Computed values

| formula | system | functional | remark | result |
|---|---|---|---|---|
| a-Ga-Zn-O (cation ratio Ga:Zn = 5:1) | O atom (bonded to 2 Ga and 1 Zn at 1.85 to 1.96 Å), pristine structure from quench run 4 | HSE06 on r2SCAN geometries | such values missed their lab check; a learned potential made the glass | ¹⁷O quadrupolar coupling constant C_Q -4.21 MHz |
| a-In-Zn-O (cation ratio In:Zn = 5:1) | O atom (bonded to 3 In at 2.05 to 2.15 Å), pristine structure from quench run 6 | HSE06 on r2SCAN geometries | such values missed their lab check; a learned potential made the glass | ¹⁷O quadrupolar coupling constant C_Q 4.59 MHz |
| amorphous Ga2O3 | O atom (bonded to 4 Ga at 1.85 to 2.16 Å), defect-free, quenched sample 5 | r²SCAN | such values missed their lab check; a learned potential made the glass; the sign means little, as η is near 1 | ¹⁷O quadrupolar coupling constant C_Q 2.32 MHz; EFG asymmetry parameter η 0.99 |
| non-crystalline In–Ga–Zn oxide with [In]:[Ga]:[Zn] = 3:1:1 | O atom (bonded to 4 In at 2.08 to 2.28 Å), pristine structure from quench run 8 | r²SCAN | such values missed their lab check; a learned potential made the glass | ¹⁷O quadrupolar coupling constant C_Q -1.17 MHz; EFG asymmetry parameter η 0.66 |
| non-crystalline In–Ga–Zn oxide with [In]:[Ga]:[Zn] = 2:1:3 | O atom (bonded to 1 Ga and 3 Zn; 3.88 Å from the defect) at two interstitial H from a split H2 (charge 0; as one H on metal and a hydroxyl; the metals nearest to either H are Zn at 1.7 Å, Zn at 1.8 Å, Zn at 2.2 Å, In at 2.6 Å and In at 2.8 Å) | LAK on r2SCAN geometries | such values missed their lab check; a learned potential made the glass | ¹⁷O quadrupolar coupling constant C_Q -1.39 MHz |
| a-In-Ga-O (cation ratio In:Ga = 1:2) | O atom (bonded to 3 Ga; 3.99 Å from the defect) at an O vacancy (charge +2; the missing O was bonded to 3 Ga; nearest metals Ga at 1.9 Å, Ga at 2.1 Å, Ga at 2.4 Å, Ga at 3.1 Å and In at 3.3 Å) | r²SCAN | such values missed their lab check; a learned potential made the glass | ¹⁷O quadrupolar coupling constant C_Q 6.12 MHz; EFG asymmetry parameter η 0.36 |
| a-In-Zn-O (cation ratio In:Zn = 1:1) | O atom (bonded to 2 In and 1 Zn; to 3 In and 1 Zn without the defect; 2.92 Å from the defect) at an O vacancy holding two H (charge +2; as one H on metal and a hydroxyl; the missing O was bonded to 3 In; nearest metals In at 1.9 Å, In at 2.3 Å, In at 2.7 Å, Zn at 3.3 Å and Zn at 3.4 Å) | LAK on r2SCAN geometries | such values missed their lab check; a learned potential made the glass; includes a lasting rearrangement of the glass | ¹⁷O quadrupolar coupling constant C_Q 4.90 MHz |
| non-crystalline In–Ga–Zn oxide with [In]:[Ga]:[Zn] = 1:4:1 | O atom (bonded to 1 In and 2 Ga; 3.05 Å from the defect) at interstitial H (charge +1; as a hydroxyl; nearest metals Ga at 2.3 Å, Ga at 2.4 Å, Zn at 2.5 Å, Zn at 2.6 Å and Ga at 3.1 Å) | r²SCAN | such values missed their lab check; a learned potential made the glass | ¹⁷O quadrupolar coupling constant C_Q 5.66 MHz; EFG asymmetry parameter η 0.53 |
| a-Ga-Zn-O (cation ratio Ga:Zn = 1:1) | O atom (neighbours Ga at 1.86 Å (which has 3 O), Ga at 1.91 Å (4 O), Zn at 1.98 Å (4 O); 2.84 Å from the defect) at an O vacancy holding one H (charge -1; as H on metal; the missing O was bonded to 1 Ga and 3 Zn; nearest metals Ga at 1.8 Å, Zn at 2.6 Å, Zn at 2.6 Å, Zn at 2.7 Å and Ga at 2.8 Å) | HSE06 on r2SCAN geometries | such values missed their lab check; a learned potential made the glass; metals trap two of the electrons; includes a lasting rearrangement of the glass | ¹⁷O quadrupolar coupling constant C_Q 6.00 MHz; EFG asymmetry parameter η 0.43 |
| non-crystalline In–Ga–Zn oxide with [In]:[Ga]:[Zn] = 2:3:1 | O atom (neighbours In at 2.04 Å (which has 5 O), In at 2.10 Å (6 O), In at 2.34 Å (4 O); 1.99 Å from the defect) at an O vacancy holding one H (charge -1; as H on metal; the missing O was bonded to 3 In and 1 Ga; nearest metals Ga at 2.0 Å, In at 2.3 Å, In at 2.3 Å, In at 2.4 Å and Ga at 2.8 Å) | LAK on r2SCAN geometries | such values missed their lab check; a learned potential made the glass; it may ionize in a larger cell; metals trap two of the electrons, and in HSE06 such forms are almost never as stable as charge +1; includes a lasting rearrangement of the glass | ¹⁷O quadrupolar coupling constant C_Q -4.24 MHz; EFG asymmetry parameter η 0.41 |
| amorphous In-Zn oxide (In:Zn = 1:2) | O atom (bonded to 2 In and 1 Zn at 2.00 to 2.12 Å), defect-free, quenched sample 7 | HSE06 on r2SCAN geometries | such values missed their lab check; a learned potential made the glass; the sign means little, as η is near 1 | ¹⁷O quadrupolar coupling constant C_Q 3.46 MHz |
| a-Ga-Zn-O (cation ratio Ga:Zn = 1:2) | O atom (bonded to 2 Ga and 1 Zn at 1.88 to 1.95 Å), pristine structure from quench run 5 | HSE06 on r2SCAN geometries | such values missed their lab check; a learned potential made the glass | ¹⁷O quadrupolar coupling constant C_Q 5.05 MHz |
| non-crystalline In–Ga–Zn oxide with [In]:[Ga]:[Zn] = 2:1:2 | O atom (bonded to 2 In, 1 Ga and 1 Zn; 3.70 Å from the defect) at interstitial H (charge +1; as a hydroxyl; nearest metals Zn at 2.5 Å, In at 2.6 Å, In at 2.7 Å, Zn at 2.9 Å and In at 3.1 Å) | r²SCAN | such values missed their lab check; a learned potential made the glass | ¹⁷O quadrupolar coupling constant C_Q -2.40 MHz; EFG asymmetry parameter η 0.44 |
| amorphous In-Zn oxide (In:Zn = 1:3) | O atom (bonded to 5 Zn; 3.78 Å from the defect) at an O vacancy (charge 0; the missing O was bonded to 2 In and 1 Zn; nearest metals Zn at 1.2 Å, In at 1.9 Å, In at 2.1 Å, Zn at 3.2 Å and Zn at 3.4 Å) | r²SCAN | such values missed their lab check; a learned potential made the glass | ¹⁷O quadrupolar coupling constant C_Q 2.91 MHz; EFG asymmetry parameter η 0.35 |
| non-crystalline In–Ga–Zn oxide with [In]:[Ga]:[Zn] = 1:3:2 | O atom (bonded to 3 Ga at 1.83 to 2.00 Å), pristine structure from quench run 6 | HSE06 on r2SCAN geometries | such values missed their lab check; a learned potential made the glass | ¹⁷O quadrupolar coupling constant C_Q 3.98 MHz |
| a-In-Zn-O (cation ratio In:Zn = 1:5) | O atom (bonded to 4 Zn; 2.90 Å from the defect) at an O vacancy holding two H (charge +2; as one H on metal and a hydroxyl; the missing O was bonded to 4 Zn; nearest metals Zn at 1.9 Å, Zn at 2.0 Å, Zn at 2.2 Å, Zn at 2.4 Å and Zn at 2.7 Å) | LAK on r2SCAN geometries | such values missed their lab check; a learned potential made the glass | ¹⁷O quadrupolar coupling constant C_Q 0.71 MHz |
| a-In-Ga-O (cation ratio In:Ga = 2:1) | O atom (bonded to 3 In and 1 Ga; 3.09 Å from the defect) at an O vacancy (charge 0; the missing O was bonded to 4 In; nearest metals In at 1.6 Å, In at 2.2 Å, In at 2.2 Å, In at 2.6 Å and In at 3.6 Å) | HSE06 on r2SCAN geometries | such values missed their lab check; a learned potential made the glass | ¹⁷O quadrupolar coupling constant C_Q 3.04 MHz |
| amorphous In-Ga oxide (In:Ga = 1:5) | O atom (bonded to 3 Ga; 2.84 Å from the defect) at an O vacancy (charge +2; the missing O was bonded to 3 Ga; nearest metals Ga at 2.0 Å, Ga at 2.0 Å, Ga at 2.3 Å, Ga at 2.8 Å and Ga at 3.0 Å) | LAK on r2SCAN geometries | such values missed their lab check; a learned potential made the glass | ¹⁷O quadrupolar coupling constant C_Q 5.35 MHz |
| amorphous In-Ga-Zn oxide (In:Ga:Zn = 10:1:1) | O atom (bonded to 3 In and 1 Ga; 2.79 Å from the defect) at interstitial H (charge -1; as H on metal; nearest metals In at 1.8 Å, Ga at 2.3 Å, In at 2.9 Å, In at 2.9 Å and In at 3.7 Å) | HSE06 on r2SCAN geometries | such values missed their lab check; a learned potential made the glass; usually not the lowest form at this charge | ¹⁷O quadrupolar coupling constant C_Q 5.50 MHz |
| a-Ga-Zn-O (cation ratio Ga:Zn = 2:1) | O atom (bonded to 3 Ga; to 3 Ga and 1 Zn without the defect; 2.28 Å from the defect) at interstitial H (charge -1; as a hydroxyl; nearest metals Ga at 2.4 Å, Zn at 2.4 Å, Zn at 2.5 Å, Ga at 3.0 Å and Ga at 3.4 Å) | LAK on r2SCAN geometries | such values missed their lab check; a learned potential made the glass; metals trap two of the electrons; includes a lasting rearrangement of the glass | ¹⁷O quadrupolar coupling constant C_Q 4.47 MHz |
| am-In<sub>2</sub>O<sub>3</sub> | O atom (bonded to 3 In; to 4 In without the defect; 3.40 Å from the defect) at an O vacancy (charge 0; the missing O was bonded to 3 In; nearest metals In at 1.8 Å, In at 2.0 Å, In at 2.6 Å, In at 3.5 Å and In at 3.8 Å) | LAK on r2SCAN geometries | such values missed their lab check; a learned potential made the glass; the structure isn't a minimum in HSE06 | ¹⁷O quadrupolar coupling constant C_Q 3.27 MHz |
| a-In-Zn-O (cation ratio In:Zn = 2:1) | O atom (bonded to 2 In and 1 Zn; to 2 In and 2 Zn without the defect; 1.69 Å from the defect) at interstitial H (charge +1; as a hydroxyl; nearest metals Zn at 2.5 Å, In at 2.6 Å, In at 2.7 Å, In at 3.1 Å and Zn at 3.1 Å) | r²SCAN | such values missed their lab check; a learned potential made the glass; includes a lasting rearrangement of the glass | ¹⁷O quadrupolar coupling constant C_Q -3.14 MHz; EFG asymmetry parameter η 0.46 |
| InGaZnO<sub>4</sub> (amorphous, low density, 5.24 g/cm³) | O atom (neighbours Ga at 1.94 Å (which has 3 O), Zn at 1.95 Å (4 O), In at 2.04 Å (5 O); 2.61 Å from the defect) at an O vacancy with one H 2.1 Å away (charge -1; as H on metal; the missing O was bonded to 2 Ga and 1 Zn; the metals nearest to the vacant site are Ga at 1.4 Å, Ga at 1.4 Å, Zn at 1.9 Å, Ga at 3.8 Å and In at 3.8 Å) | LAK on r2SCAN geometries | such values missed their lab check; a learned potential made the glass; metals trap two of the electrons, and in HSE06 such forms are almost never as stable as charge +1 | ¹⁷O quadrupolar coupling constant C_Q 4.88 MHz; EFG asymmetry parameter η 0.56 |
| non-crystalline In–Ga–Zn oxide with [In]:[Ga]:[Zn] = 1:1:2 | O atom (bonded to 2 Ga and 2 Zn; 3.53 Å from the defect) at an O vacancy with one H 4.8 Å away (charge -1; as H on metal; the missing O was bonded to 1 In and 2 Zn; the metals nearest to the vacant site are In at 1.4 Å, Zn at 2.0 Å, Zn at 2.5 Å, Zn at 3.1 Å and Zn at 3.3 Å) | LAK on r2SCAN geometries | such values missed their lab check; a learned potential made the glass; metals trap two of the electrons, and in HSE06 such forms are almost never as stable as charge +1 | ¹⁷O quadrupolar coupling constant C_Q -1.37 MHz |
| amorphous In-Ga-Zn oxide (In:Ga:Zn = 5:1:6) | O atom (bonded to 2 In and 2 Zn at 1.97 to 2.24 Å), defect-free, quenched sample 6 | HSE06 on r2SCAN geometries | such values missed their lab check; a learned potential made the glass | ¹⁷O quadrupolar coupling constant C_Q 1.96 MHz |
| amorphous Ga-Zn oxide (Ga:Zn = 1:5) | O atom (bonded to 4 Zn; 3.35 Å from the defect) at an O vacancy (charge 0; the missing O was bonded to 4 Zn; nearest metals Zn at 1.6 Å, Zn at 1.7 Å, Zn at 1.7 Å, Zn at 2.0 Å and Zn at 3.1 Å) | HSE06 on r2SCAN geometries | such values missed their lab check; a learned potential made the glass | ¹⁷O quadrupolar coupling constant C_Q 2.67 MHz |
| non-crystalline In–Ga–Zn oxide with [In]:[Ga]:[Zn] = 1:1:4 | O atom (bonded to 2 In and 2 Zn; 3.45 Å from the defect) at an O vacancy holding one H (charge +1; as H on metal; the missing O was bonded to 1 In and 3 Zn; nearest metals Zn at 1.8 Å, Zn at 1.8 Å, Zn at 2.0 Å, In at 2.4 Å and Ga at 3.6 Å) | HSE06 on r2SCAN geometries | such values missed their lab check; a learned potential made the glass; the sign means little, as η is near 1 | ¹⁷O quadrupolar coupling constant C_Q -2.82 MHz |
| amorphous In-Ga-Zn oxide (In:Ga:Zn = 5:1:3) | O atom (bonded to 2 In and 2 Zn; 3.18 Å from the defect) at an O vacancy (charge +2; the missing O was bonded to 2 In and 2 Zn; nearest metals Zn at 2.4 Å, In at 2.6 Å, Zn at 2.6 Å, In at 2.7 Å and In at 3.3 Å) | LAK on r2SCAN geometries | such values missed their lab check; a learned potential made the glass; includes a lasting rearrangement of the glass | ¹⁷O quadrupolar coupling constant C_Q -2.15 MHz |
| a-In-Ga-O (cation ratio In:Ga = 1:1) | O atom (bonded to 3 In; 2.50 Å from the defect) at an O vacancy holding one H (charge -1; as H on metal; the missing O was bonded to 3 In and 1 Ga; nearest metals Ga at 1.7 Å, In at 2.0 Å, In at 2.4 Å, In at 2.7 Å and In at 2.9 Å) | r²SCAN | such values missed their lab check; a learned potential made the glass; the structure isn't a minimum in HSE06; it may ionize in a larger cell; metals trap two of the electrons, and in HSE06 such forms are almost never as stable as charge +1 | ¹⁷O quadrupolar coupling constant C_Q 5.42 MHz; EFG asymmetry parameter η 0.41 |
| non-crystalline In–Ga–Zn oxide with [In]:[Ga]:[Zn] = 1:2:1 | O atom (of a hydroxyl; neighbours Ga at 1.87 Å (which has 4 O), Zn at 2.10 Å (5 O); H at 0.985 Å; 0.98 Å from the defect) at interstitial H (charge +1; as a hydroxyl; nearest metals Ga at 2.4 Å, Ga at 2.8 Å, Ga at 2.8 Å, Zn at 2.8 Å and Ga at 2.9 Å) | r²SCAN | such values missed their lab check; a learned potential made the glass; includes a lasting rearrangement of the glass; the sign means little, as η is near 1 | ¹⁷O quadrupolar coupling constant C_Q 5.42 MHz; EFG asymmetry parameter η 0.83 |
| non-crystalline In–Ga–Zn oxide with [In]:[Ga]:[Zn] = 4:1:1 | O atom (bonded to 2 In, 1 Ga and 1 Zn; 2.40 Å from the defect) at interstitial H (charge +1; as a hydroxyl; nearest metals In at 2.7 Å, Zn at 2.7 Å, Zn at 2.8 Å, In at 2.8 Å and In at 2.9 Å) | r²SCAN | such values missed their lab check; a learned potential made the glass | ¹⁷O quadrupolar coupling constant C_Q -1.89 MHz; EFG asymmetry parameter η 0.16 |
| amorphous In-Ga-Zn oxide (In:Ga:Zn = 3:2:1) | O atom (bonded to 4 In at 2.13 to 2.28 Å), defect-free, quenched sample 3 | HSE06 on r2SCAN geometries | such values missed their lab check; a learned potential made the glass | ¹⁷O quadrupolar coupling constant C_Q 1.99 MHz |